| compound | space group | theory | result |
|---|---|---|---|
| RbMn(SeO4)2 | P-1 | DFT-r2SCAN | formation energy from the elements -1.2 eV/atom |
| Ti2Fe2IrPdAl2 | P-4m2 | r2SCAN + SOC | orbital magnetic moment of iridium with spins along [110] 0.005 Bohr magnetons; orbital magnetic moment of palladium with spins along [110] 0.002 Bohr magnetons; Ir orbital magnetic moment (spin quantization axis along c) 0.003 Bohr magnetons; Pd orbital magnetic moment (spin quantization axis along c) 0.001 Bohr magnetons |
| Ba-Ag-Sn compound BaAg6Sn4 | P-6m2 | DFT-r2SCAN | theoretical band gap 0.0 eV |
| Sc-Pd-Al compound Sc3Pd2Al3 | P-62m | DFT-r2SCAN | volume-specific absorption cross-section σ_abs/V of a small sphere in H₂O (400–700 nm) 18 μm²/μm³; volume-specific absorption cross-section σ_abs/V of a small sphere in H₂O (700–1350 nm) 4.5 μm²/μm³ |
| YFe6Ge6 | Cmcm | DFT-r2SCAN | cell volume per atom 14 Å³/atom |
| Ba-Sr-Zn compound Ba6Sr3Zn | P21/m | DFT-r2SCAN | highest spin moment in any atom-centred sphere 0.14 Bohr magnetons |
| Sc2VGaN | P4/mmm | DFT-r2SCAN | product of resistivity and electron mean free path along the least favourable axis 23.6 ×10⁻¹⁶ Ω m² |
| TlIrH2Cl8 | P-1 | DFT-HSE06 | theoretical band gap 2.0 eV |
| Ti-Au-In compound Ti3Au2In3 | P-62m | DFT-r2SCAN | Ti 3d orbital occupancy per atom 2.9; mean energy of the filled titanium 3d states measured from the Fermi level -1.80 eV; Au 5d orbital occupancy per atom 9.5; mean energy of the filled gold 5d states measured from the Fermi level -5.62 eV; In 5s orbital occupancy per atom 1.2; mean energy of the filled indium 5s states measured from the Fermi level -6.16 eV |
| lithium bismuth bromide Li3BiBr6 | C2 | r2SCAN+rVV10 | electron effective mass along b 0.74 mₑ; me* at 7° from the (100) plane normal 0.99 mₑ; electron effective mass me* at 7° from c 4.8 mₑ |
| Y-Ni compound Y3Ni4 | Cmcm | DFT-r2SCAN | theoretical band gap 0.0 eV |
| Sr6Sn2NS | Fm-3m | r2SCAN+rVV10 | Sn 5s orbital occupancy per atom 1.7; mean energy of the filled tin 5s states measured from the Fermi level -6.06 eV; Sn 5p orbital occupancy per atom 4.1; mean energy of the filled tin 5p states measured from the Fermi level -0.58 eV; N 2p orbital occupancy per atom 4.9; mean energy of the filled nitrogen 2p states measured from the Fermi level -1.48 eV |
| HfZr2NiIr2Al3 | Amm2 | DFT-r2SCAN | volume-specific absorption cross-section σ_abs/V of a small sphere in H₂O (400–700 nm) 12 μm²/μm³; volume-specific absorption cross-section σ_abs/V of a small sphere in H₂O (700–1350 nm) 4.3 μm²/μm³ |
| Ca2Ga7Al | P-4m2 | DFT-r2SCAN | average Bader charge of Ca 1.41 e; average Bader charge of Ga -0.55 e; average Bader charge of Al 1.06 e |
| Ca-Mg-Au compound CaMg2Au4 | I4/mmm | DFT-r2SCAN | theoretical energy gap including spin-orbit interaction 0.00 eV |
| Nb-Ni-Ir compound NbNiIr | P63/mmc | DFT-r2SCAN | Nb 4d projected DOS at the Fermi level (states/eV per Nb atom) 0.22; Ni 3d projected DOS at the Fermi level (states/eV per Ni atom) 0.10; Ir 5d projected DOS at the Fermi level (states/eV per Ir atom) 0.20 |